MS-B86bl run on orthorhombic WPt₃ (space group No. 59), (1 0 0) facet, 9.1 Å slab finished: work function = 5.3 eV